Calculated properties

According to DFT-r2SCAN, InV2 [I4/mmm] ((001)-plane biaxial strain: -1%) has a lowest zone-centre optic mode frequency (negative when imaginary) of 165.8 cm⁻¹.

According to r²SCAN+D3(BJ), C2ZnN2S2 [P21/c] has a lowest zone-centre optic mode frequency (negative when imaginary) of 22.81 cm⁻¹.

According to DFT-HSE06, RhKF6 [R-3] (pressurized to 10 GPa) has a lowest zone-centre optic mode frequency (negative when imaginary) of -471.7 cm⁻¹.

According to HSE06+D3(BJ), CuSiO3 [Pmma] ([010] axis strained uniaxially by -1.5%) (remark: not the ground state) has a lowest zone-centre optic mode frequency (negative when imaginary) of 49.84 cm⁻¹.

At the r²SCAN+D3(BJ) level, Cu2GeCl6 [R-3] (with the lattice vectors of Cu2SnCl6) shows a lowest zone-centre optic mode frequency (negative when imaginary) of 53.73 cm⁻¹.

According to DFT (LDA), TiCdN2 [R-3m] has a lowest zone-centre optic mode frequency (negative when imaginary) of -146.9 cm⁻¹.

According to DFT-r2SCAN, Hg3NCl3 [Pm] has a lowest zone-centre optic mode frequency (negative when imaginary) of 19.63 cm⁻¹.

According to PET-OMat-S (machine-learned potential), TaNiF6 [Fm-3m] has a lowest zone-centre optic mode frequency (negative when imaginary) of -40.46 cm⁻¹.

At the DFT-r2SCAN level, Ni3N [P6322] shows a lowest zone-centre optic mode frequency (negative when imaginary) of 141.7 cm⁻¹.

At the DFT-r2SCAN level, Ag4PtPd4 [I4/mmm] (+2% [001] uniaxial strain, lateral dimensions fixed) shows a lowest zone-centre optic mode frequency (negative when imaginary) of 94.19 cm⁻¹.

At the DFT-PBEsol level, HfSn3O8 [P-4m2] (-1.5% uniaxial strain along [001], other dimensions held) shows a lowest zone-centre optic mode frequency (negative when imaginary) of 40.93 cm⁻¹, an average high-frequency dielectric constant of 4.152, a direction-averaged n(0) of 2.038 and a refractive index difference ne − no of 0.018.

According to DFT-PBEsol, Sc2Co [I4/mcm] has a lowest zone-centre optic mode frequency (negative when imaginary) of 98.32 cm⁻¹.

According to PET-MAD-S 1.6 (machine-learned potential), ordered Cd0.5Hg0.5S0.75Se0.25 [Pmm2] has a lowest zone-centre optic mode frequency (negative when imaginary) of 20.67 cm⁻¹, a directionally averaged lattice thermal conductivity κL at 300 K of 0.763 W m-1 K-1 and a directionally averaged lattice thermal conductivity at 300 K without isotope scattering of 0.768 W m-1 K-1.

According to PET-OMat-S (machine-learned potential), SrSnTeO6 [P312] has a lowest zone-centre optic mode frequency (negative when imaginary) of 119.0 cm⁻¹.

According to DFT-r2SCAN, ordered Mg0.2Cd0.2Zn0.6S [R3m] has a lowest zone-centre optic mode frequency (negative when imaginary) of 36.06 cm⁻¹, an average high-frequency dielectric constant of 5.079, a direction-averaged n(0) of 2.254 and a refractive index difference ne − no of 0.002.

At the SevenNet-l3i5 (machine-learned potential) level, BaSbO3 [R-3] (with the lattice vectors of BaBiO3) shows a lowest zone-centre optic mode frequency (negative when imaginary) of 24.40 cm⁻¹.

At the DFT-PBEsol level, WGe2 [P6222] shows a lowest zone-centre optic mode frequency (negative when imaginary) of 111.5 cm⁻¹.

According to PET-MAD-S 1.6 (machine-learned potential), Bi2Pd8PtNi [C2/m] (pressurized to 3 GPa) has a lowest zone-centre optic mode frequency (negative when imaginary) of 67.21 cm⁻¹.

At the vdW-DF3-opt2 level, CdAuLaSb2 [P3m1] shows a lowest zone-centre optic mode frequency (negative when imaginary) of 48.84 cm⁻¹.

According to DFT-r2SCAN, ordered Ga0.75Al0.25P0.25Sb0.75 [Cm] ((010)-plane biaxial strain: -2%) has a lowest zone-centre optic mode frequency (negative when imaginary) of 49.63 cm⁻¹.

According to DFT-HSE06, Al3BN3Sb [P3m1] has a lowest zone-centre optic mode frequency (negative when imaginary) of 51.64 cm⁻¹.

At the r²SCAN+D3(BJ) level, ordered AlSCl0.5Br0.5 [Cm] ((010)-plane biaxial strain: +2.4%) shows a lowest zone-centre optic mode frequency (negative when imaginary) of 51.65 cm⁻¹.

At the DFT-r2SCAN level, AuSrBaP [F-43m] shows a lowest zone-centre optic mode frequency (negative when imaginary) of 68.63 cm⁻¹, a directionally averaged lattice thermal conductivity κL at 300 K of 1.127 W m-1 K-1 and a directionally averaged lattice thermal conductivity at 300 K without isotope scattering of 1.128 W m-1 K-1.

At the DFT-PBEsol level, AgTeF6 [Fm-3m] shows a lowest zone-centre optic mode frequency (negative when imaginary) of 35.48 cm⁻¹, an electron-phonon coupling constant λ of 0.667 and an electronic mean free path ℓ at 300 K of 2.590 nm.